Compound	Symmetry	Functional	Remark	Result
In3Al3As4Bi2	Cm	rSCAN	doubtful: it includes the strain energy of another functional's geometry	E<sub>f</sub> -0.27 eV/atom
MgGaInSe2STe	P1	DFT-r2SCAN	-	electron effective mass m* 0.21 m0